Computed values

Compound & Symmetry & System & Theory & Remark & Result \\
\hline
Zr3SiO8 & I-42m & Nb on Zr's site, site 4d at 0 0.5 0.25, in the growth that favours it most & r²SCAN with HSE06 band edges & - & charge-state +1 formation energy (E$_F$ at the VB maximum) -3.59 eV; charge-state 0 formation energy (E$_F$ at the VB maximum) 0.47 eV; charge-state -1 formation energy (E$_F$ at the VB maximum) 5.04 eV \\
bixbyite diindium trioxide & #206 & W$_{\mathrm{In}}$ defect, 24d site (0.28, 0, 0.25), growth conditions most favorable to the defect & r²SCAN with HSE06 band edges & further charges may be stable; Its formation energy is below zero at every Fermi level, so either the crystal takes up this defect in bulk, or a competing phase that would limit it isn't listed & charge-state +3 formation energy (E$_F$ at the VB maximum) -7.60 eV; charge-state +2 formation energy (E$_F$ at the VB maximum) -5.45 eV \\
BiNbO4 & P-1 & Nb on Bi's site, site 2i at 0.22 0.17 0.13, in the growth that favours it most & r²SCAN with HSE06 band edges & - & charge-state +2 formation energy (E$_F$ at the VB maximum) -3.91 eV; charge-state +1 formation energy (E$_F$ at the VB maximum) -0.66 eV; charge-state 0 formation energy (E$_F$ at the VB maximum) 2.59 eV; charge-state -1 formation energy (E$_F$ at the VB maximum) 6.28 eV \\
wurtsalt ZnZrN$_2$ & #156 & Nb$_{\mathrm{Zr}}$ defect, atomic chemical potentials pinned by the products of host decomposition & r²SCAN with HSE06 band edges & further charges may be stable & charge-state +1 formation energy (E$_F$ at the VB maximum) -1.18 eV; charge-state 0 formation energy (E$_F$ at the VB maximum) 1.20 eV; charge-state -1 formation energy (E$_F$ at the VB maximum) 3.89 eV \\